DFT results

Compound & Symmetry & Theory & E − E(Fd$\bar{3}$m) [meV atom⁻¹] \\
\hline
hafnium disulfide (HfS$_{2}$) & Pa$\bar{3}$, #205 & r2SCAN+D3(BJ) & 258.6 \\
stishovite (silica) & P4$_{2}$/mnm, #136 & non-SCC DFTB (tight binding) & 135.4 \\